DFT results

We ran DD-PBE0 on self-trapped holes (a peroxide at charge +2) in amorphous In-Ga-Zn oxide (In:Ga:Zn = 1:1:2) (mean over sites at the top of the valence band, Fermi level at the conduction band minimum, against the perfect film) (remark: a learned potential made the glass; not checked against measurements, and a related check on crystals missed) and found that its formation energy of the defect in the +2 charge state is 4.56 eV.

We ran r2SCAN+rVV10//rev-vdW-DF2 on O adatom on Ni/Si-terminated NiSi(111) (remark: the same calculation in rev-vdW-DF2 missed its lab check) and found that its reaction energy of formation from gaseous H2O and gaseous H2 is -1.41 eV.

We ran rev-vdW-DF2 on SiH3* on TaSi2(10-12) (Si-terminated) with 9.2 Cl per nm² pre-adsorbed (surface cell area 1.53 nm²) (remark: this method missed its lab check on clean surfaces; the surface itself rearranges; the layer rearranges into a higher form than its reference, and a lower one may exist; may include a further rebuilding of the surface; the layer is metastable) and found that its reaction energy of formation from gaseous SiH4 and gaseous H2 is 0.54 eV and its change in E_ads with respect to the pristine surface (positive = less strongly bound) is 1.43 eV.

We ran DFT (r2SCAN) on interstitial H atom in the vicinity of the a-HfO2/a-In3GaZn2O8 interface (3.0 Å from interface 1 in a-In3GaZn2O8, bonded to 1 O for q = +1 and to 1 Hf + 1 Zn for q = -1, EF at the VBM of a-In3GaZn2O8, relative to H2 molecules) (remark: one site in one model; not checked against measurements) and found that its formation energy, charge state +1 is -1.97 eV and its formation energy, charge state 0 is 2.21 eV.

We ran optB88-vdW//rev-vdW-DF2 on CH2CH(CH2)O adsorbed on Mo(321) (remark: the same calculation in rev-vdW-DF2 missed its lab check) and found that its E_f [CH4(g)/H2O(g)/H2(g) reference] is 0.85 eV.

We ran optB88-vdW//rev-vdW-DF2 on CH2OH adsorbed on Si-terminated NbSi2(10-12) (remark: the same calculation in rev-vdW-DF2 missed its lab check) and found that its E_f [CH4(g)/H2O(g)/H2(g) reference] is 0.59 eV.

When a cyclo[C(CH2CH3)(SiI2)CHCHCHCH] adsorbate on CsCl-type RuSi(110), Ru/Si-terminated is calculated with RPBE//rev-vdW-DF2 (remark: the same calculation in rev-vdW-DF2 missed its lab check), the formation energy relative to CH4(g), SiH4(g), HI(g) and H2(g) is 6.33 eV.

We ran optB88-vdW//rev-vdW-DF2 on cyclo-C(CHC)CHCHCHCH_ads at the Ni(111) surface (remark: the same calculation in rev-vdW-DF2 missed its lab check) and found that its reaction energy of formation from gaseous CH4 and gaseous H2 is 6.97 eV.

We ran optB88-vdW//rev-vdW-DF2 on Al(CH3CH(CH2)CH3)Cl adsorbed on Al-terminated Al3Ti(110) (remark: the same calculation in rev-vdW-DF2 missed its lab check) and found that its ΔEf [Al(s), CH4(g), HCl(g), H2(g) reference] is -0.07 eV.

We ran RPBE//rev-vdW-DF2 on CHC on the (10-15) surface of ruthenium (remark: the same calculation in rev-vdW-DF2 missed its lab check) and found that its reaction energy of formation from gaseous CH4 and gaseous H2 is 2.06 eV.

When interstitial molecular O2 in amorphous Ga2O3 (site beside a cavity, triplet O2 when q = 0, no metal–O bond at either end, n-type limit with EF at the CBM, vs. O2 gas) is calculated with DD-PBE0 (remark: a learned potential made the glass; not checked against measurements, and a related check on crystals missed; without dispersion; one site in one model), the formation energy of the defect in the 0 charge state is 1.73 eV, the formation energy of the defect in the -1 charge state is 0.18 eV and the formation energy of the defect in the -2 charge state is -1.95 eV.

We ran r2SCAN+rVV10//rev-vdW-DF2 on AlF2/γ-TiAl(110) (Al-terminated) (remark: the same calculation in rev-vdW-DF2 missed its lab check; the slab's lower magnetic state isn't used) and found that its formation energy with Al(s), HF(g) and H2(g) as reference states is -4.17 eV.

When fluorine interstitial in low-density a-InGaZnO4 with a density of 4.75 g cm⁻³ (fluoride site in the -1 state, F bound to 3 Zn (1.96, 2.15, 2.27 Å), EF at the CB edge, vs. ½F2) is calculated with DFT (r2SCAN) (remark: a learned potential made the glass; not checked against measurements; one site in one model), the formation energy of the defect in the -1 charge state is -3.53 eV.

When interstitial O2 in amorphous Ga-Zn-O (Ga:Zn = 1:1) (site: beside a void, species at charge 0: triplet O2, metal bonds: Zn at 2.46 Å for one O and none for the other, Fermi level: CBM, reference: O2 gas) is calculated with DFT (r2SCAN) (remark: a learned potential made the glass; not checked against measurements, and a related check on crystals missed; without dispersion; one site in one model), the formation energy of the defect in the 0 charge state is 0.40 eV, the formation energy of the defect in the -1 charge state is 0.04 eV and the formation energy of the defect in the -2 charge state is -0.72 eV.

We ran RPBE//rev-vdW-DF2 on Ta((CH3)3CN)(NH) adsorbed on N-terminated ε-TaN(10-11) (remark: the same calculation in rev-vdW-DF2 missed its lab check) and found that its ΔEf [Ta(s), CH4(g), NH3(g), H2(g) reference] is 2.18 eV.

When Mo(PF3)3(ads) on Si-terminated MoSi2(112), tetragonal phase is calculated with rev-vdW-DF2 (remark: this method missed its lab check), the ΔEf [Mo(s), HF(g), PH3(g), H2(g) reference] is -7.40 eV.